Computed values

We ran r2SCAN meta-GGA on In$_3$Al$_5$N$_7$P (space group P3m1, trigonal) and found that its lattice parameter along the a axis is 3.286 Å and its unit cell dimension c is 22.46 Å. We ran SG4 on the (0001) surface plane of Ca-Ru-Zn compound Ca$_2$RuZn$_6$ (space group P$\bar{3}$m1, trigonal) (17.4 Å film) and found that its WF is 3.69 eV. When a cadmium-on-palladium substitution (site 2 of 3) in Pt-Pd compound PtPd$_5$ (space group P$\bar{6}$m2, hexagonal) (1 in 45) is calculated with DFT (PBEsol), the substitutional energy is -1.13 eV. When neutral antisite sulfur on the selenium sublattice in MgPbSSe (space group P$\bar{6}$m2, hexagonal) (32-atom cell) is calculated with evGW0@r2SCAN, the calculated largest gap near E$_F$ is 1.220 eV and the calculated energy gap between occupied and unoccupied states is 1.220 eV. When a neutral nickel vacancy (site 2 of 3) in Fe-Pt-Ni compound FePt$_3$Ni$_2$ (space group Cmmm, orthorhombic) (36-atom cell, from the pure elements) is calculated with DFT (PBEsol), the formation energy E$_f$ is 1.46 eV. When a nitrogen-on-oxygen substitution (next to 3 Ga) in ZnGa$_2$GeO$_6$ (space group P$\bar{3}$m1, trigonal) (1 in 24) is calculated with r2SCAN meta-GGA, the lattice parameter along the a axis is 3.026 Å, the unit cell dimension c is 14.17 Å, the average distance from the dopant site to its 3 nearest neighbors is 1.838 Å and the relative variation of the volume per atom is 0.028 %. We ran HISS on a neutral nitrogen vacancy (site 5 of 6) in hafnium zirconium titanium nitride HfZrTi$_4$N$_6$ (space group P3m1, trigonal) (48-atom cell) and found that its mean density of states in a window of roughly ±0.4 eV centred on E$_F$ is 0.307 states/eV per atom. When a neutral tin vacancy in Zr-Cu-Sn compound ZrCu$_2$Sn (space group P6$_3$/mmc, hexagonal) (32-atom cell) is calculated with HSE06 hybrid DFT, the mean density of states in a window of roughly ±0.4 eV centred on E$_F$ is 0.231 states/eV per atom.